First-principles data

We ran r²SCAN-L on PtFe3Zr8 (space group C222) and found that its calculated band gap is 0.00 eV.